molybdenum-doped In2O3 (Ia-3) containing 9.5×10²⁰ cm⁻³ of substitutional Mo_In (3.12% of that sublattice) (ordered neutral dopants, site CN = 6 (O neighbors), undoped-host lattice (r2SCAN), site sym. -3, w/o SOC) was studied in TASK on r2SCAN geometries (remark: not checked against measurements; another form is close in energy, and other methods may prefer it; one dopant per cell can't show mixed charge states), where its free carriers per dopant in the host bands equals 0.00. Within r2SCAN on r2SCAN+rVV10 geometries, a C atom (bonded to 3 H and C; one of 6 alike) of intact adsorbed SiH2(NHtBu)2 on clean Si(100)-p(2×2) with buckled dimers (areal coverage of 0.42 per square nanometer) (remark: at best metastable, as a reacted form is lower) is found to have a Q_Bader of C (ground state) of 0.04 e, a C Bader charge (core-hole state, incl. hole charge) of -1.07 e, an adsorbate's uptake of Bader electrons in response to core ionisation (overstates the charge transfer) of 0.14 and an initial-state C 1s CLS range over like atoms (max − min) of 0.43 eV. the reactant complex of the gas-phase insertion SiH(N(CH3)2)3 + SiCl2 → CH3N(CH3)Si(N(CH3)2)(SiHCl2)N(CH3)CH3 (singlet state) was studied in PW6B95-D3(BJ)//ωB97X-D3(BJ) (remark: not checked against measurements), where its ΔH(298 K) relative to separated reactants equals -88.8 kJ/mol. a dangling bond on a Si atom back-bonded to two Si atoms and one O atom near the HfO2/SiO2/Si(001) interface (model 2) (0.5 Å into the Si from interface 1, the upper (001) face of Si against SiO2, total charge 0, reaction: Si• + NH3 → Si-NH2 + H) was studied in RPBE (remark: one path at one site in one model; the bonds that change differ from those named; the released atom ends up bonded, not free; not checked against measurements), where its energy at the top of the minimum-energy path relative to the unreacted neutral dangling bond and isolated NH3 equals 0.24 eV and its relative energy of the final state (zero: separated neutral dangling bond and NH3 gas molecule) equals -0.94 eV. Ge substituting for Y adjacent to H in an interstitial position in cubic Y2O3 (Ia-3, no. 206) (charge +1, spin 1/2, on the Y site with 6 O at a mean 2.28 Å, about C1 symmetry, nucleus: O with 1 H at 0.98 Å and 3 Y at 2.25 to 2.38 Å, 3.07 Å from the atom with the most spin) was studied in PBEsol on HSE06 geometries (remark: this charge is never the stable one), where its isotropic part of the ¹⁷O hyperfine tensor equals -32.4 MHz, its anisotropic ¹⁷O hyperfine coupling constant b (A∥ = a + 2b) equals -9.26 MHz, its ¹⁷O quadrupole coupling constant equals -6.71 MHz and its spin density integrated over the atom's Voronoi cell equals 0.052 electrons. H3PO4 attack on a Sn(OH)F2-OSn(OH)3 cluster representing SnO2 with Sn–O bond rupture in aqueous medium (with 3 extra explicit water molecules and 1 M etchant, route where the new group first attaches to the metal) was studied in ωB97M-V/C-PCM//B3LYP-D4 (remark: this method missed its lab check; includes the metal's uptake of water; the metal may hold too few waters; forms with a further bridge, which can be much lower, were left out), where its Gibbs energy change ΔG for forming the prereaction complex from the separated reactants at 25 °C equals -116.7 kJ/mol, its first transition-state free energy referenced to the reactants at infinite separation (tin–oxygen bond formation, 25 °C) equals -111.3 kJ/mol, its ΔG(separated reactants → intermediate) at 25 °C, with the bond still intact and a new ligand other than water on the metal equals -155.8 kJ/mol and its Gibbs free energy change from the separated reactants to the product complex at 25 °C equals -146.4 kJ/mol. A Ga atom (bonded to 4 O at 1.79 to 1.89 Å) in In-Ga-O in the amorphous phase (In:Ga at. ratio 1:2) (pristine, quenched model 8) was studied in HSE06 on r2SCAN geometries (remark: such values missed their lab check; a learned potential made the glass), where its nuclear quadrupole coupling constant C_Q of ⁷¹Ga equals -14.9 MHz. An O atom (bonded to 4 Zn at 1.93 to 2.01 Å) in Ga-Zn-O in the amorphous phase (Ga:Zn at. ratio 1:5) (pristine, quenched model 7) was studied in HSE06 on r2SCAN geometries (remark: such values missed their lab check; a learned potential made the glass), where its ¹⁷O C_Q equals -2.90 MHz. O substituting for N adjacent to a N monovacancy in alpha-GaN (charge +1, spin 1/2, about Cs symmetry, nucleus: Ga with 3 N at 1.94 to 1.97 Å, 3.12 Å from the atom with the most spin, mean of 2 alike) was studied in PBEsol on HSE06 geometries, where its ⁶⁹Ga quadrupole coupling constant equals 35.6 MHz and its spin density integrated over the atom's Voronoi cell equals 0.133 electrons. An N atom (in C4H13AlNO; bonded to 3 C and Al) of the adsorbed product of the step O-AlH2(NEtMe2)* + H2O → O-AlH(OH)(NEtMe2)* + H2 (earlier: AlH3(NEtMe2) binds at O-H and loses H as H2) on hydroxylated α-Al2O3(0001) (15.3 bridging OH/nm²) (areal coverage of 0.73 per square nanometer) was studied in HSE06 ΔSCF on r2SCAN+rVV10 geometries (remark: not checked against measurements; the product may have lower forms), where its core-level N 1s binding-energy shift (relative to N bonded to 3 C and Al in gaseous AlH3(NEtMe2)) equals -2.18 eV. Within r2SCAN molecular dynamics, the recoil ejection of Al from the surface of initially bare Al(110), then modified (added O: 2.2 per nm²) (kick along the outward normal to the Al atom, which has 6 Al-Al and 2 Al-O bonds to the surface and lies 1.29 Å below the highest atom, 0.90 nm² cell at 0 K, one trajectory after a recoil of 8.335 eV) is found to have a normal component of the Al kinetic energy after 71.41 fs of 2.25 eV, a normal component of the Al kinetic energy after 83.03 fs of 1.85 eV, a normal component of the Al kinetic energy after 99.32 fs of 1.09 eV, a normal component of the Al kinetic energy after 119.92 fs of 0.55 eV and a normal component of the Al kinetic energy after 149.8 fs of 0.32 eV. Within PBEsol ΔSCF on r2SCAN+rVV10 geometries, an N atom (in C6H18HfN3; bonded to 2 C and Hf, and to Zr of the surface) of the adsorbed product of the step O-H* + Hf(NMe2)4 → O-Hf(NMe2)3* + HNMe2 on hydroxylated m-ZrO2(001) at a bridging OH coverage of 7.5 nm⁻² (areal coverage of 0.93 per square nanometer) (remark: its lab check passed, but had no case like this; the product may have lower forms) is found to have a N 1s core-level binding energy (CLBE, from the surface's pre-adsorption vacuum level, aligned to one measured peak) of 402.96 eV. a single zirconium adatom at a close-packed step of Cu(100) was studied in RPBE (remark: the adatom is metastable, as it's lower once it enters or rearranges the surface), where its E(step foot) − E(terrace) equals -0.787 eV. Within r2SCAN, an In atom (bonded to 6 O; to 5 O without the defect; 2.20 Å from the defect) at an O vacancy (charge +2; the missing O was bonded to 4 In; nearest metals In at 2.1 Å, In at 2.2 Å, In at 2.5 Å, In at 2.7 Å and In at 3.0 Å) in amorphous mixed oxide of indium, gallium and zinc in the atomic proportions 10:1:1 (remark: not checked against measurements; a learned potential made the glass; includes a lasting rearrangement of the glass; without the cell's charged background, about 0.2 eV higher per unit of positive charge; with the core hole its sign may differ) is found to have an initial-state In 1s core-level binding energy shift relative to the In average in the defect-free film of -0.17 eV and an initial-state chemical shift of the In 1s XPS binding energy from the same atom's defect-free value of -0.13 eV. Within rev-vdW-DF2, Ti(CH3CH(CH3)O)4 adsorbed on Si-terminated C54-TiSi2(111) precovered with 7.7 Cl per nm² (lateral cell area: 1.82 nm²) (remark: this method missed its lab check on clean surfaces; the surface itself rearranges; an adsorbed state may be short-lived; may include a further rebuilding of the surface) is found to have a chemisorption or physisorption energy (negative if bound) of -0.78 eV. defect complex of an oxygen vacancy and an added fluorine atom near the a-SiO2/a-InGaZnO4 heterointerface (distance from interface 1 into the amorphous SiO2: 1.6 Å) was studied in HSE06 (remark: one site in one model; includes a wider rearrangement of the stack; not checked against measurements), where its F binding energy relative to interstitial F 3.8 Å into a-SiO2, positive if bound, EF at the VBM of a-InGaZnO4 equals 2.82 eV. The reaction Ba* + 2 F* + 2 Al(CH3)3(g) → Ba vacancy + Ba(CH3)2(g) + 2 AlF(CH3)2(g) at a top Ba atom (originally bonded to 7 F) on (111) BaF2 surface (A = 1.48 nm² per surface cell) was studied in r2SCAN+rVV10 (remark: this method missed its lab check on which materials etch), where its ΔE_rxn per atom removed (overall reaction) equals 7.47 eV. Ce substituting for Al in wurtzite AlN (zero charge, 1 unpaired e⁻, directional avg.) was studied in r2SCAN + T-matrix and Boltzmann transport (remark: this method missed its lab check; leaves out scattering by the defect's spin or reorientation), where its lattice thermal conductivity at 300 K for a defect concentration of 1 × 10¹⁷ cm⁻³ equals 340 W/(m K), its lattice component of the thermal conductivity at 300 K with 1 × 10¹⁸ defects per cm³ equals 318 W/(m K), its lattice thermal conductivity κl (300 K, 1e19 defects/cm³) equals 244 W/(m K), its lattice thermal conductivity κL (300 K, 1e20 defects/cm³) equals 110 W/(m K) and its κ_lat(300 K) at a defect concentration of 1×10²¹ cm⁻³ equals 29.2 W/(m K). Within r2SCAN+rVV10 on rev-vdW-DF2 geometries, an ordered monolayer of the carboxylic acid C7H6O2 (R-COOH → RCOO* + H*, R = phenyl, H* on a surface anion) on bare tetragonal SrTiO3(001), SrO-ended (remark: this kind of calculation missed its lab check) is found to have a grafting density σ with minimum energy per molecule (σ = 2.2, 3.3 or 4.95) of 2.20 molecules/nm². Within r2SCAN on HSE06 geometries, S substituting for O adjacent to Ti substituting for Hf in monoclinic HfO2 (S = 1/2 center of charge -1 and roughly C1 symmetry, on the O site coordinated by 3 Hf at 2.08 Å on average) is found to have an integrated spin density summed over all Hf sites of 0.04 electrons, an integrated spin density summed over all O sites of 0.08 electrons, an integrated spin density summed over all S sites of 0.01 electrons and an integrated spin density summed over all Ti sites of 0.86 electrons. Within PBEsol, an antimony adatom on magnesium (0001) (remark: the same calculation in r2SCAN+rVV10 missed its lab check on barriers) is found to have a lowest hopping diffusion barrier of 0.122 eV. the reaction Ni(tmeda)Cl* → Ni(tmeda)* + Cl* on Al-terminated Ni2Al3(10-11) (tmeda: tetramethylethylenediamine) was studied in RPBE//rev-vdW-DF2 (remark: this method puts whole depositions too far uphill), where its energy of reaction with all species adsorbed separately equals -0.02 eV. a shorted capacitor of polar (Pca21) Hf0.5Zr0.5O2 (001) between Ta-ended TaN(111) electrodes (8 cation planes thick, ordered alloy, rock-salt TaN strained to fit the film, abrupt single-domain model, polarization counted from cubic fluorite, with 1/2 N added for each outermost cation at its top interface, polarized toward the top interface) was studied in RPBE on r2SCAN+rVV10 geometries (remark: not checked against measurements; an electrode reconstructed; the film became distorted at an interface), where its E⊥ in the film (normal to the film plane, negative if opposing P) equals -0.7 MV/cm. Within r2SCAN + Landauer transport, the Co-decorated Σ9 (114)[1-10] symmetric tilt grain boundary in fcc Rh (replacing Rh, 0.82 solute atoms per nm²) (remark: this method missed its lab check on pure metals' clean boundaries; what a magnetic solute adds depends strongly on the functional; may not be converged) is found to have a spin-up specific resistance of 0.869 fΩ m² and a spin-down resistance-area product of 0.852 fΩ m². An O atom (bonded to 2 In and 1 Ga; 3.02 Å from the defect) at an O vacancy holding one H (charge -1; as H on metal; the missing O was bonded to 3 In; nearest metals In at 1.7 Å, In at 1.8 Å, In at 2.2 Å, Zn at 3.1 Å and In at 3.2 Å) in amorphous InGaZnO4 was studied in r2SCAN (remark: not checked against measurements; a learned potential made the glass; it may ionize in a larger cell; metals trap two of the electrons, and in HSE06 such forms are almost never as stable as charge +1; without the cell's charged background, about 0.2 eV higher per unit of positive charge; with the core hole its sign may differ), where its initial-state O 1s core-level binding energy shift relative to the O average in the defect-free film equals -0.43 eV and its initial-state chemical shift of the O 1s XPS binding energy from the same atom's defect-free value equals -0.23 eV. near-interface C dangling bond (Si3 backbonds) + NH2, SiO2 on polar 4H-SiC (1.0 Å into the 4H-SiC from its (000-1) carbon-face interface with SiO2 (interface 2)) was studied in TASK (remark: one site in one model; a lower structure may be missing; its depth differs with its charge; the same calculation in HSE06 missed its lab check), where its +1/0 CTL referenced to the 4H-SiC VBM equals 0.25 eV. Interstitial beryllium at the 30° Shockley partial with an gallium core in GaAs (F-43m, no. 216) (Burgers vector 1/6⟨112⟩, line along ⟨110⟩, glide plane (111), core structure: glide set, with its core atoms paired along the line, one defect per 16.0 Å of line) was studied in HSE06 on r2SCAN geometries (remark: the same calculation in r2SCAN missed its lab check in Si; the core shifts or is rebuilt, so it depends on the defects' spacing; includes the potential of a charged line, which depends on the cell), where its binding energy to the dislocation (positive = attractive) at a Fermi level 0.42 eV above the VBM equals 1.43 eV and its binding energy to the dislocation (positive = attractive) at a Fermi level 1.27 eV above the VBM equals 1.47 eV. Within ωB97M-V/SMD//B3LYP-D4, H3PO4 attack on a Ti(OH)F2-OTi(OH)3 cluster representing TiO2 with Ti–O bond rupture in aqueous medium (3 further explicit waters, etchant at 1 mol/L, a second alternative to the lowest path found, a path on which the metal first binds the new group) (remark: this method missed its lab check; the metal has fewer neighbors than in many solids, so may react far more easily than its film; the metal may hold too few waters; ωB97M-V's barriers on metals are below measured ones; forms with a further bridge, which can be much lower, were left out) is found to have an effective activation Gibbs energy at 25 °C (maximum rise above the lowest preceding minimum, reactants included) of 66.7 kJ/mol. Within r2SCAN on r2SCAN+rVV10 geometries, a surface O atom (bonded to 2 H and 2 La; donating 2 H bonds to O; 0.2 Å above the adsorbate-free surface's top heavy atom) beside reacted SiH2I2 (split into H2ISi (on O) and I (on La)) on hydroxylated hexagonal La2O3(0001), with 10.0 OH per nm² (coverage 0.83 per nm²) (remark: one of several forms of this termination; the surface is metastable, as it has a lower form; other products may be lower; a little less sure, as it converged slowly) is found to have an O Bader charge (core-hole state, incl. hole charge) of -0.87 e. Within r2SCAN, an O atom (bonded to 1 In and 2 Ga; 3.22 Å from the defect) at interstitial H (charge -1; as H on metal; nearest metals Ga at 1.6 Å, Ga at 2.3 Å, Ga at 2.4 Å, Ga at 2.8 Å and Ga at 3.0 Å) in In-Ga-O in the amorphous phase (In:Ga at. ratio 1:5) (remark: not checked against measurements; a learned potential made the glass; usually not the lowest form at this charge; without the cell's charged background, about 0.2 eV higher per unit of positive charge; with the core hole its sign may differ) is found to have an initial-state O 1s core-level binding energy shift relative to the O average in the defect-free film of -0.22 eV and an initial-state chemical shift of the O 1s XPS binding energy from the same atom's defect-free value of -0.10 eV. HfCp(NMe2)3 adsorbed on fluorinated rutile SnO2(110), with 4.7 terminal F and 4.7 bridging F per nm² (coverage 0.78 per nm², reacted: its Hf on 2 F, rearranged, and in the adsorbate 5 Hf-C bonds opened and 1 C-N bond formed) was studied in rev-vdW-DF2//r2SCAN+rVV10 (remark: not checked against measurements; electrons probably enter the slab's conduction band, so it's sensitive to the cell and method; depends on the slab's thickness; other products may be lower), where its adsorption energy of the reacted state relative to the gas-phase molecule (negative if exothermic) equals -3.72 eV. Within RPBE//rev-vdW-DF2, the reaction SiCl4* → SiCl3* + Cl* on Si-terminated tetragonal MoSi2(112) precovered with 8.1 CO per nm² (1.24 nm² cell) (remark: the surface itself rearranges; the layer rearranges into a lower form than its reference; an adsorbed state may be short-lived; the layer has a lower arrangement that the search missed; counts from the reactant's rearranged layer; the top may be too high, as its layer is in a higher form than the reactant's; may include a further rebuilding of the surface; the reactant is unbound in this method, so this means little) is found to have an Ea from the adsorbed reactant of 1.50 eV.